* gaseous SeCl(OEt), name: chloro(ethoxo)selenium: ωB97M-V without VV10//ωB97X-D3(BJ) μ$_{tot}$ 1.98 D
* isolated system of one neutral boron atom and one neutral carbon atom, lowest electronic state found, positive if the C end is positive: scalar-relativistic r2SCAN electric dipole moment at an internuclear distance of 0.05 Å 0.10 D, electric dipole moment at an internuclear distance of 0.07 Å 0.26 D, electric dipole moment at an internuclear distance of 0.1 Å 0.89 D, electric dipole moment at an internuclear distance of 0.125 Å 2.56 D, electric dipole moment at an internuclear distance of 0.15 Å 5.80 D, electric dipole moment at an internuclear distance of 0.2 Å 1.72 D
* gaseous Ir(CH3C(O)CHC(CH2)O)(cod), cod: 1,5-cyclooctadiene: ωB97X-D3(BJ) μ$_{tot}$ 2.24 D
* isolated system of one neutral sulfur atom and one neutral tin atom, lowest electronic state found, positive if the Sn end is positive: scalar-relativistic r2SCAN electric dipole moment at an internuclear distance of 2 Å 2.15 D
* gaseous Zn2(C14H25N2Si)2(Me)2 (C14H25N2Si has SMILES CC(C)C(C)(C)[Si](C)(C)[N-]Cc1ccccn1), from the crystal with space group P21/c, 2 formula units per primitive cell: rev-vdW-DF2 total dipole moment μ$_{tot}$ 1.28 D, mean Zn–N bond distance 2.121 Å, mean Zn–C bond distance 1.984 Å
* gaseous Ti(SiMe3)Cl3: PBE0-D3(BJ) molecular dipole 1.92 D, HOMO energy level -7.07 eV, calculated HOMO-LUMO energy gap 4.30 eV, E$_{ZPVE}$ 303.1 kJ/mol, entropy at 298 K and standard pressure 492 J/(mol K), harmonic wavenumber of the strongest infrared band 853 cm-1
* gaseous Ga(SiH2F)F2: ωB97X-D3(BJ) μ$_{tot}$ 3.12 D
* an isolated pair of neutral P and Mn atoms, lowest electronic state found, positive if the Mn end is positive: scalar-relativistic r2SCAN electric dipole moment at an internuclear distance of 0.2 Å -3.91 D, electric dipole moment at an internuclear distance of 0.25 Å -0.80 D, electric dipole moment at an internuclear distance of 0.3 Å -1.28 D, electric dipole moment at an internuclear distance of 0.35 Å -1.06 D, electric dipole moment at an internuclear distance of 0.4 Å -1.07 D, electric dipole moment at an internuclear distance of 0.45 Å 0.69 D
* gaseous RuS2, name: ruthenium disulfide: ωB97M-V without VV10//ωB97X-D3(BJ) (remark: a ground state's spin is unsure) μ$_{tot}$ 1.92 D
* isolated system of one neutral helium atom and one neutral bismuth atom, lowest electronic state found, positive if the Bi end is positive: scalar-relativistic r2SCAN electric dipole moment at an internuclear distance of 0.1 Å -0.09 D, electric dipole moment at an internuclear distance of 0.125 Å -0.07 D, electric dipole moment at an internuclear distance of 0.15 Å -0.08 D, electric dipole moment at an internuclear distance of 0.2 Å -0.14 D, electric dipole moment at an internuclear distance of 0.25 Å -0.26 D, electric dipole moment at an internuclear distance of 0.3 Å -0.36 D
* isolated system of one neutral zinc atom and one neutral indium atom, lowest electronic state found, positive if the In end is positive: scalar-relativistic r2SCAN electric dipole moment at an internuclear distance of 0.7 Å -1.75 D, electric dipole moment at an internuclear distance of 0.8 Å -0.94 D, electric dipole moment at an internuclear distance of 0.9 Å -0.44 D, electric dipole moment at an internuclear distance of 1 Å -0.40 D, electric dipole moment at an internuclear distance of 1.1 Å -0.07 D, electric dipole moment at an internuclear distance of 1.2 Å 0.07 D
* gaseous SeCl(OSiMe3): PBE0-D3(BJ) molecular dipole 2.24 D, HOMO energy level -6.44 eV, calculated HOMO-LUMO energy gap 4.54 eV, E$_{ZPVE}$ 306.0 kJ/mol, entropy at 298 K and standard pressure 450 J/(mol K), harmonic wavenumber of the strongest infrared band 877 cm-1
* an isolated pair of neutral B and Mn atoms, lowest electronic state found, positive if the Mn end is positive: scalar-relativistic r2SCAN electric dipole moment at an internuclear distance of 0.1 Å 2.91 D, electric dipole moment at an internuclear distance of 0.125 Å 2.96 D, electric dipole moment at an internuclear distance of 0.15 Å 2.90 D, electric dipole moment at an internuclear distance of 0.2 Å 2.70 D, electric dipole moment at an internuclear distance of 0.25 Å 2.50 D, electric dipole moment at an internuclear distance of 0.3 Å 2.26 D
* gaseous RhMe(CO)4, name: tetracarbonyl(methyl)rhodium: ωB97M-V without VV10//ωB97X-D3(BJ) μ$_{tot}$ 0.53 D
* isolated system of one neutral argon atom and one neutral krypton atom, lowest electronic state found, positive if the Kr end is positive: scalar-relativistic r2SCAN electric dipole moment at an internuclear distance of 1.1 Å 0.20 D, electric dipole moment at an internuclear distance of 1.2 Å 0.52 D, electric dipole moment at an internuclear distance of 1.3 Å 0.69 D, electric dipole moment at an internuclear distance of 1.4 Å -0.85 D, electric dipole moment at an internuclear distance of 1.5 Å 0.04 D, electric dipole moment at an internuclear distance of 1.6 Å -0.89 D
* gaseous GaCl3(OMe2): PBE0-D3(BJ) molecular dipole 5.60 D, HOMO energy level -8.71 eV, calculated HOMO-LUMO energy gap 7.81 eV, E$_{ZPVE}$ 227.1 kJ/mol, entropy at 298 K and standard pressure 438 J/(mol K), harmonic wavenumber of the strongest infrared band 922 cm-1